Computed values

We ran r2SCAN+rVV10//rev-vdW-DF2 on the reaction Al(dmap)Cl* → Al(dmap)* + Cl* on Al/Cu-terminated η2-CuAl(001) (axes b < c < a) (dmap: 1-dimethylamino-2-propoxide) (remark: the same calculation in rev-vdW-DF2 missed its lab check; the saddle has no imaginary mode on a rigid slab) and found that its activation barrier from the adsorbed reactant is 0.47 eV.
When the etch step *OH + *OH → *O + H2O(g) (H2O forming from OH and a neighbouring OH; once the site has reacted with 2 HCl) on bare rutile TiO2(110) (1.15 nm² cell) is calculated with ωB97M-V//r2SCAN+rVV10 (remark: not checked against measurements; sensitive to the slab's thickness; the initial surface may have a lower form), the activation barrier is 1.64 eV and the reverse barrier (from the adsorbed products) is 1.05 eV.
When the splitting of surface-bound CH3CH2I into surface-bound CH3CHI and H on the iridium (111) surface already carrying 1.9 ethylcyclopentadienyl ligands per square nanometer (1.61 nm² cell) is calculated with optB88-vdW//rev-vdW-DF2 (remark: the same calculation in rev-vdW-DF2 missed its lab check on clean surfaces' barriers; a reactant or product has no intact minimum), the activation barrier from the adsorbed reactant is 1.13 eV.
We ran PBEsol on HSE06 geometries on Ag on Zn's site next to a vacancy of Zn in wurtzite ZnO (space group P63mc) (charge -2, spin 1/2, about Cs symmetry, nucleus: O with 3 Zn at 1.89 Å, 3.33 Å from the atom with the most spin, mean of 2 alike) and found that its isotropic ¹⁷O hyperfine coupling a is -7.15 MHz, its axial ¹⁷O hyperfine coupling b (A∥ = a + 2b) is -1.59 MHz, its quadrupole coupling eQVzz/h of ¹⁷O is 4.06 MHz and its net spin on the atom (in its Voronoi cell) is 0.011 electrons.
When the PF3–MoSi2(110) adsorption system (tetragonal substrate, molybdenum/silicon surface termination) is calculated with detailed balance with unit sticking on RPBE//rev-vdW-DF2 (remark: the same calculation in rev-vdW-DF2 missed its lab check on binding energies), the log10 of the desorption rate constant in s⁻¹ (200 °C) is 5.1, the log10 of the desorption rate constant in s⁻¹ (300 °C) is 7.0 and the log10 of the desorption rate constant in s⁻¹ (400 °C) is 8.4.
When gaseous SiCl3(NH2) (name: aminotrichlorosilane) is calculated with binary-encounter-Bethe (BEB) theory on G0W0 levels//ωB97X-D3(BJ) (remark: not checked against measurements), the total electron-impact ionization cross section at 12 eV is 0.123 Å², the total electron-impact ionization cross section at 15 eV is 1.80 Å², the total electron-impact ionization cross section at 20 eV is 5.47 Å², the total electron-impact ionization cross section at 30 eV is 10.5 Å², the total electron-impact ionization cross section at 50 eV is 14.6 Å² and the total electron-impact ionization cross section at 70 eV is 15.3 Å².
When a Zn atom (bonded to 4 O; to 5 O without the defect; 2.56 Å from the defect) at an O vacancy holding two H (charge +2; as one H on metal and a hydroxyl; the missing O was bonded to 4 Zn; nearest metals Zn at 1.7 Å, Zn at 2.0 Å, Zn at 2.2 Å, Zn at 2.6 Å and In at 3.1 Å) in amorphous In-Zn oxide (In:Zn = 1:5) is calculated with DFT-r2SCAN (remark: not checked against measurements; a learned potential made the glass; includes a lasting rearrangement of the glass; without the cell's charged background, about 0.2 eV higher per unit of positive charge; with the core hole its sign may differ), the initial-state Zn 1s binding-energy shift (relative to its element's mean in the defect-free film) is 0.26 eV and the initial-state Zn 1s binding-energy shift (relative to the same atom without the defect) is 0.25 eV.
When a single layer of Al2Te3 adopting an α-In2Se3-type lattice (uniform polarization reversal at fixed lattice, starting with the fourfold metal below and sixfold above, s is the path length over all atoms) is calculated with r2SCAN+rVV10 (remark: not checked against measurements), the electrostatic potential step at s = 2.07 Å (vacuum above minus below) is -0.64 V, the electrostatic potential step at s = 2.32 Å (vacuum above minus below) is -0.40 V and the electrostatic potential step at s = 2.61 Å (vacuum above minus below) is 0.00 V.